HSE06 predicts that HgTlSbBr6 in P312, #149 has an enthalpy of formation of -0.72 eV per atom.
rev-vdW-DF2 predicts that Ge2S3H2 in R-3 (+0.75% biaxial strain in the (0001) plane) has a strain energy of 0.008 meV/atom and a half-trace of the in-plane stress tensor (compression negative) of 0.103 GPa.
r2SCAN gives Pd6SbTe2 in I4mm, #107 (+1% biaxial strain in the (001) plane) a calculated bandgap of 0.00 eV.
HSE06+D3(BJ) gives C5H8N4O4 in Cc (at 4 GPa) a calculated bandgap of 4.68 eV.
r2SCAN gives Ni3CoCa2P4 in P-4m2, #115 a density of electronic states g(E) within roughly 0.2 eV on either side of the Fermi level of 0.458 states/eV per atom, a spin polarization ratio near the Fermi energy of -7.40 % and a maximum local spin moment of 1.216 μB.
PBEsol predicts that Ca3SeTe2 in P-3m1 (on the lattice of Ca3STe2) has a Debye temperature (elastic) of 284.0 K.
HSEsol predicts that Zr5SSe9 in P3m1, #156 (-1% biaxial strain in the (0001) plane) has a calculated lowest direct band-gap energy E_dir of 1.548 eV.
PBEsol predicts that Ca2GeF8 in C2/m has a volume of 12.9 Å^3/atom.
LDA gives In2AuAg7Sb in Cm, #8 (remark: doubtful: it includes the strain energy of another functional's geometry) an enthalpy of formation of -0.01 eV per atom.
MACE-MPA-0 (machine-learned potential) gives SnY2GeO7 in Cm, #8 a lowest optical-branch frequency at the BZ center (negative for an imaginary mode) of 80.53 cm-1.
SOGGA gives MoZr4N5 in R-3m, #166 (remark: doubtful: it includes the strain energy of another functional's geometry) an enthalpy of formation of -1.62 eV per atom.
rVV10 predicts that C4H12F4O2Se2Sn2 in P-1, #2 (at 2 GPa) has a lowest optical-branch frequency at the BZ center (negative for an imaginary mode) of 61.29 cm-1.
HSE06 predicts that CuNiRh6 in C2/m, #12 has a density of electronic states g(E) within roughly 0.2 eV on either side of the Fermi level of 0.618 states/eV per atom, a spin polarization ratio near the Fermi energy of -13.44 % and a maximum local spin moment of 1.460 μB.
LMBJ gives Al2ScYN4 in I-4m2, #119 (remark: doubtful) a CBM effective mass of 0.52 m_0.
HSE06 gives MnPbBa2O6 in P-3m1, #164 (spins parallel) a calculated bandgap of 2.90 eV.
MEAM (force field) gives NiFe5Mn in R3m, #160 a bulk elastic modulus of 169 GPa.
PBEsol gives NiPt3MnRu in P4mm, #99 (at 2 GPa) a total magnetic moment per atom of 0.67 μ_B/atom.
AM05 gives wolframite-type indium orthoniobate (remark: doubtful) a harmonic mean of the directional hole effective masses of 1.954 m_0.
r2SCAN+rVV10+SOC predicts that Ti3VS4Te4 in P3m1, #156 has a density of electronic states g(E) within roughly 0.4 eV on either side of the Fermi level of 0.513 states/eV per atom, a maximum local spin moment of 1.476 μB and a maximum absolute local orbital moment of 0.050 μB.
PBEsol gives Pd2Co3 in R-3m, #166 (spins alternating (11-20) planes) a volume of 12.3 Å^3/atom.
HSE06 gives Ba2SrLu4O9 in R32 (at 5 GPa) a calculated lowest direct band-gap energy E_dir of 4.761 eV.
PBEsol+DMFT predicts that FeSrBa2O6 in Fm-3m, #225 has a calculated bandgap of 0.00 eV.
HSE06 gives Ti2I5Br in Cm, #8 (remark: doubtful: it includes the strain energy of another functional's geometry) an enthalpy of formation of -1.20 eV per atom.
HSE06 predicts that AlHg2La in Fm-3m, #225 has a calculated bandgap of 0.00 eV.
SevenNet-l3i5 (machine-learned potential) gives Zn6NiPtBa2 in Fm-3m, #225 (remark: without LO-TO splitting) a top zone-centre optical mode of 307 cm-1.
MS1 predicts that PbAu6Sr2 in Fm-3m, #225 has a density of electronic states g(E) within roughly 0.2 eV on either side of the Fermi level of 0.307 states/eV per atom.
mBEEF predicts that CrRu3 in Imm2 has a volume of 12.8 Å^3/atom.
HSE06 gives ZnBa2SeO6 in Fm-3m, #225 (+2.4% uniaxial strain along [001], other dimensions held) a calculated bandgap of 1.23 eV.
LAK predicts that BaCrO4 in I41/a has a harmonic mean of the directional hole effective masses of 2.437 m_0.
evGW0@PBEsol gives PSiF7 in P-1, #2 a calculated bandgap of 7.62 eV.
optB88-vdW gives C3H6N6O5 in P2_1/c, #14 (remark: doubtful) a harmonic mean of the directional hole effective masses of 7.878 m_0.
HSE06 predicts that In3Al3Ga4P4Sb6 in Cm, #8 (at 3 GPa) has a distance from Ga to its farthest first-shell neighbor of 2.592 Å and a volume change of -4.543 %.